Computed values

We ran r²SCAN+rVV10 on hexagonal C(0001) grown on cubic CaSe(100) (remark: this method failed a lab check: work of separation) and found that its W_sep is 0.310 J/m^2.
We ran r²SCAN+rVV10 on P63/mmc Tm(0001) on Pm-3m NiAl(111) and found that its W_sep is 3.79 J/m^2, its shortest distance across the interface is 2.46 angstrom and its work function difference (Tm minus NiAl) is -0.941 eV.
When rhombohedral RbHoO2(10-14) grown on low-BaSi2O5(100) is calculated with r²SCAN+rVV10, the W_sep is 0.712 J/m^2, the shortest distance across the interface is 2.48 angstrom and the dipole-induced potential shift at the interface is 0.627 eV.
We ran r²SCAN+rVV10 on L12 VRh3(110) grown on monoclinic La2Si2O7(011) (remark: this method failed a lab check: work of separation) and found that its W_sep is 1.55 J/m^2.
When orthorhombic BaZnF4(110) grown on orthorhombic ScAlN2(100) [wurtzite (11-20)], fit 2 is calculated with r²SCAN+rVV10, the W_sep is 2.03 J/m^2, the shortest distance across the interface is 1.77 angstrom and the dipole-induced potential shift at the interface is -1.21 eV.
We ran r²SCAN+rVV10 on hexagonal Ti3Se4(10-10) grown on tetragonal AlGaAs2(100) [zincblende (110)] (remark: this method failed a lab check: work of separation) and found that its W_sep is 0.999 J/m^2.
When Fm-3m TiN(100) on I4/mmm Ba2ZnN2(001), fit 2 is calculated with r²SCAN+rVV10 (remark: this method failed a lab check: work of separation), the W_sep is 0.893 J/m^2.
When cubic MgAl2O4(110) grown on cubic RbBr(110) is calculated with r²SCAN+rVV10, the W_sep is 0.470 J/m^2, the shortest distance across the interface is 2.49 angstrom and the dipole-induced potential shift at the interface is 0.911 eV.
When orthorhombic CaTi2O4(001) grown on cubic LiBr(110) is calculated with r²SCAN+rVV10 (remark: this method failed a lab check: work of separation), the W_sep is 0.664 J/m^2.
We ran r²SCAN+rVV10 on hexagonal YCu5(11-21) grown on cubic CdTe(110) (remark: this method failed a lab check: work of separation) and found that its W_sep is 1.43 J/m^2.
When orthorhombic InS(010) grown on cubic Ge(111) is calculated with r²SCAN+rVV10, the W_sep is 1.29 J/m^2, the shortest distance across the interface is 2.24 angstrom and the dipole-induced potential shift at the interface is 1.37 eV.
We ran r²SCAN+rVV10 on cubic TiN(100) grown on monoclinic YTaO4(010) (remark: this method failed a lab check: work of separation) and found that its W_sep is 0.705 J/m^2.
When P21/c La2Si2O7(011) on Fm-3m MgS(100) is calculated with r²SCAN+rVV10, the W_sep is 0.615 J/m^2, the shortest distance across the interface is 2.01 angstrom and the dipole-induced potential shift at the interface is -2.18 eV.
We ran r²SCAN+rVV10 on orthorhombic SrH2(011) grown on tetragonal CuInS2(101) and found that its W_sep is 1.16 J/m^2, its shortest distance across the interface is 1.63 angstrom and its dipole-induced potential shift at the interface is -1.39 eV.
When tetragonal TaAs(001) grown on cubic V3Si(100), fit 2 is calculated with r²SCAN+rVV10, the W_sep is 2.43 J/m^2, the shortest distance across the interface is 2.42 angstrom and the work function difference (TaAs minus V3Si) is -0.0426 eV.
When Pm-3m YZn(110) on R-3m GaGeTe(0001) is calculated with r²SCAN+rVV10 (remark: this method failed a lab check: work of separation), the W_sep is 0.880 J/m^2.